Computed values

| Formula | Case | Method | Result |
|---|---|---|---|
| GaN(10-10) with one OH on each top Ga and one H on each top N, after adsorption of 2.0 HCl per nm² | surface unit cell of 0.99 nm² | r²SCAN+rVV10 | mean net atomic charge (Bader) of added H with 1 O neighbours 0.61 e; mean H-O bond length for added hydrogen bonded to 1 O 0.976 angstrom |
| Cl-covered Si(111) at 1.3 Cl atoms/nm², starting from the clean (2×2) reconstruction with adatoms and rest atoms | surface unit cell of 1.53 nm² | r²SCAN+rVV10 | mean net atomic charge (Bader) of added Cl with 1 Si neighbours -0.78 e; mean Cl-Si bond length for added chlorine bonded to 1 Si 2.087 angstrom |